{"formula": "ZnSc6S5", "sg": "C2/m", "xc": "r2SCAN", "remark": "metallic, and in good metals electrons carry most of the heat", "bulk over shear modulus": 1.55, "longitudinal sound speed [km/s]": 6.84, "transverse sound speed [km/s]": 4.03, "mean sound speed [km/s]": 4.47, "Debye temperature [K]": 507, "minimum lattice thermal conductivity [W/(m K)]": 1.2}
{"formula": "La2Ni3Si6", "sg": "Cmmm", "xc": "r2SCAN", "remark": "metallic, and in good metals electrons carry most of the heat", "bulk over shear modulus": 1.51, "longitudinal sound speed [km/s]": 6.45, "transverse sound speed [km/s]": 3.82, "mean sound speed [km/s]": 4.24, "Debye temperature [K]": 495, "minimum lattice thermal conductivity [W/(m K)]": 1.2}
{"formula": "La2CuAg", "sg": "Pmc21", "xc": "r2SCAN", "remark": "metallic, and in good metals electrons carry most of the heat", "bulk over shear modulus": 3.41, "longitudinal sound speed [km/s]": 3.22, "transverse sound speed [km/s]": 1.48, "mean sound speed [km/s]": 1.67, "Debye temperature [K]": 166, "minimum lattice thermal conductivity [W/(m K)]": 0.38}
{"formula": "La2MgNbO6", "sg": "R-3", "xc": "r2SCAN", "bulk over shear modulus": 2.22, "longitudinal sound speed [km/s]": 6.33, "transverse sound speed [km/s]": 3.36, "mean sound speed [km/s]": 3.75, "Debye temperature [K]": 478, "minimum lattice thermal conductivity [W/(m K)]": 1.3}
{"formula": "F3Na2O4SV", "sg": "P-1", "xc": "r²SCAN+U", "bulk over shear modulus": 2.11, "longitudinal sound speed [km/s]": 5.32, "transverse sound speed [km/s]": 2.87, "mean sound speed [km/s]": 3.20, "Debye temperature [K]": 411, "minimum lattice thermal conductivity [W/(m K)]": 1.1}
{"formula": "Ag2CuF6Sr", "sg": "P2_1/c", "xc": "r2SCAN", "bulk over shear modulus": 4.06, "longitudinal sound speed [km/s]": 4.01, "transverse sound speed [km/s]": 1.73, "mean sound speed [km/s]": 1.95, "Debye temperature [K]": 237, "minimum lattice thermal conductivity [W/(m K)]": 0.69}
{"formula": "AgNb2Pt9", "sg": "P4/mmm", "xc": "r2SCAN", "remark": "metallic, and in good metals electrons carry most of the heat", "bulk over shear modulus": 2.69, "longitudinal sound speed [km/s]": 4.50, "transverse sound speed [km/s]": 2.24, "mean sound speed [km/s]": 2.52, "Debye temperature [K]": 300, "minimum lattice thermal conductivity [W/(m K)]": 0.80}
{"formula": "GeMn3Nb2", "sg": "R-3m", "xc": "r2SCAN", "remark": "metallic, and in good metals electrons carry most of the heat", "bulk over shear modulus": 1.19, "longitudinal sound speed [km/s]": 5.81, "transverse sound speed [km/s]": 3.65, "mean sound speed [km/s]": 4.02, "Debye temperature [K]": 488, "minimum lattice thermal conductivity [W/(m K)]": 1.2}
{"formula": "GaGeTa4", "sg": "P4/mcc", "xc": "r2SCAN", "remark": "metallic, and in good metals electrons carry most of the heat", "bulk over shear modulus": 1.75, "longitudinal sound speed [km/s]": 5.08, "transverse sound speed [km/s]": 2.90, "mean sound speed [km/s]": 3.22, "Debye temperature [K]": 375, "minimum lattice thermal conductivity [W/(m K)]": 0.93}
{"formula": "Ti2Pd3Cu3", "sg": "R32", "xc": "r2SCAN", "remark": "metallic, and in good metals electrons carry most of the heat", "bulk over shear modulus": 4.38, "longitudinal sound speed [km/s]": 5.00, "transverse sound speed [km/s]": 2.09, "mean sound speed [km/s]": 2.37, "Debye temperature [K]": 293, "minimum lattice thermal conductivity [W/(m K)]": 0.88}
{"formula": "FeO8RuSr4", "sg": "Cmmm", "xc": "r²SCAN+U", "bulk over shear modulus": 1.82, "longitudinal sound speed [km/s]": 6.43, "transverse sound speed [km/s]": 3.62, "mean sound speed [km/s]": 4.03, "Debye temperature [K]": 500, "minimum lattice thermal conductivity [W/(m K)]": 1.3}
{"formula": "cristobalite-like boron phosphate", "xc": "r2SCAN", "bulk over shear modulus": 0.98, "longitudinal sound speed [km/s]": 7.40, "transverse sound speed [km/s]": 4.87, "mean sound speed [km/s]": 5.33, "Debye temperature [K]": 725, "minimum lattice thermal conductivity [W/(m K)]": 2.0}
{"formula": "F6Mg2V", "sg": "P4_2/mnm", "xc": "r²SCAN+U", "bulk over shear modulus": 2.31, "longitudinal sound speed [km/s]": 6.94, "transverse sound speed [km/s]": 3.63, "mean sound speed [km/s]": 4.06, "Debye temperature [K]": 538, "minimum lattice thermal conductivity [W/(m K)]": 1.6}
{"formula": "AlMo3V4", "sg": "P4/mmm", "xc": "r2SCAN", "remark": "metallic, and in good metals electrons carry most of the heat", "bulk over shear modulus": 3.05, "longitudinal sound speed [km/s]": 6.39, "transverse sound speed [km/s]": 3.05, "mean sound speed [km/s]": 3.43, "Debye temperature [K]": 421, "minimum lattice thermal conductivity [W/(m K)]": 1.2}
{"formula": "Sc9Te2", "sg": "Cmc21", "xc": "r2SCAN", "remark": "metallic, and in good metals electrons carry most of the heat", "bulk over shear modulus": 1.70, "longitudinal sound speed [km/s]": 5.27, "transverse sound speed [km/s]": 3.02, "mean sound speed [km/s]": 3.36, "Debye temperature [K]": 347, "minimum lattice thermal conductivity [W/(m K)]": 0.76}
{"formula": "B2Co3Sc", "sg": "P6/mmm", "xc": "r2SCAN", "remark": "metallic, and in good metals electrons carry most of the heat", "bulk over shear modulus": 1.57, "longitudinal sound speed [km/s]": 7.91, "transverse sound speed [km/s]": 4.65, "mean sound speed [km/s]": 5.15, "Debye temperature [K]": 709, "minimum lattice thermal conductivity [W/(m K)]": 2.0}
{"formula": "Ni9Sb2As", "sg": "P4/mmm", "xc": "r2SCAN", "remark": "metallic, and in good metals electrons carry most of the heat", "bulk over shear modulus": 2.90, "longitudinal sound speed [km/s]": 5.31, "transverse sound speed [km/s]": 2.58, "mean sound speed [km/s]": 2.90, "Debye temperature [K]": 375, "minimum lattice thermal conductivity [W/(m K)]": 1.1}
{"formula": "GePt2SnZr2", "sg": "Pm", "xc": "r2SCAN", "bulk over shear modulus": 2.21, "longitudinal sound speed [km/s]": 4.85, "transverse sound speed [km/s]": 2.58, "mean sound speed [km/s]": 2.88, "Debye temperature [K]": 313, "minimum lattice thermal conductivity [W/(m K)]": 0.74}
{"formula": "Hf2N6ScZr3", "sg": "C2/m", "xc": "r2SCAN", "remark": "metallic, and in good metals electrons carry most of the heat", "bulk over shear modulus": 1.56, "longitudinal sound speed [km/s]": 7.36, "transverse sound speed [km/s]": 4.33, "mean sound speed [km/s]": 4.80, "Debye temperature [K]": 628, "minimum lattice thermal conductivity [W/(m K)]": 1.7}
{"formula": "In6NiSr", "sg": "P4/mmm", "xc": "r2SCAN", "remark": "metallic, and in good metals electrons carry most of the heat", "bulk over shear modulus": 2.18, "longitudinal sound speed [km/s]": 3.56, "transverse sound speed [km/s]": 1.90, "mean sound speed [km/s]": 2.12, "Debye temperature [K]": 217, "minimum lattice thermal conductivity [W/(m K)]": 0.48}
{"formula": "Al5Cr2Zr", "sg": "I4/mmm", "xc": "r2SCAN", "remark": "metallic, and in good metals electrons carry most of the heat", "bulk over shear modulus": 1.32, "longitudinal sound speed [km/s]": 7.07, "transverse sound speed [km/s]": 4.34, "mean sound speed [km/s]": 4.79, "Debye temperature [K]": 568, "minimum lattice thermal conductivity [W/(m K)]": 1.4}
{"formula": "AlGa4RhY", "sg": "P4/mmm", "xc": "r2SCAN", "remark": "metallic, and in good metals electrons carry most of the heat", "bulk over shear modulus": 1.71, "longitudinal sound speed [km/s]": 5.15, "transverse sound speed [km/s]": 2.95, "mean sound speed [km/s]": 3.28, "Debye temperature [K]": 373, "minimum lattice thermal conductivity [W/(m K)]": 0.90}
{"formula": "CoNbO4", "sg": "C2/m", "xc": "r²SCAN+U", "bulk over shear modulus": 2.35, "longitudinal sound speed [km/s]": 7.71, "transverse sound speed [km/s]": 4.01, "mean sound speed [km/s]": 4.49, "Debye temperature [K]": 588, "minimum lattice thermal conductivity [W/(m K)]": 1.7}
{"formula": "AuCu6Zn2", "sg": "C2/m", "xc": "r2SCAN", "remark": "metallic, and in good metals electrons carry most of the heat", "bulk over shear modulus": 3.58, "longitudinal sound speed [km/s]": 4.44, "transverse sound speed [km/s]": 2.00, "mean sound speed [km/s]": 2.26, "Debye temperature [K]": 289, "minimum lattice thermal conductivity [W/(m K)]": 0.87}